Simulation summary

## NaYSnTe3 [C2/m], temperature: 600, bands: hse06, carriers: holes, doping: 19
strained cells' levels (r²SCAN, without spin-orbit coupling) results
hole deformation potential: 3.5 eV

## SrPb4Se5 [I4/m], temperature: 600, bands: hse06, carriers: holes, doping: 19
strained cells' levels (r²SCAN, without spin-orbit coupling) results
hole deformation potential: 2.1 eV

## MgTe9 [C2], temperature: 600, bands: hse06, carriers: holes, doping: 19
strained cells' levels (r²SCAN, without spin-orbit coupling) results
hole deformation potential: 2.0 eV

## zinc-blende aluminum antimonide
strained cells' levels (r²SCAN, without spin-orbit coupling) results
hole deformation potential: 2.3 eV

## Si2C [P42/ncm], temperature: 900, bands: hse06, carriers: holes, doping: 19
strained cells' levels (r²SCAN, without spin-orbit coupling) results
hole deformation potential: 0.6 eV

## TlBiTe2 [R3m], temperature: 300, bands: hse06, carriers: holes, doping: 19
strained cells' levels (r²SCAN, without spin-orbit coupling) results
hole deformation potential: 4.2 eV

## InGa12AlN14 [P3]
strained cells' levels (r²SCAN, without spin-orbit coupling) results
hole deformation potential: 2.4 eV

## CaLa2Te4 [I-42d]
strained cells' levels (r²SCAN, without spin-orbit coupling) results
hole deformation potential: 2.0 eV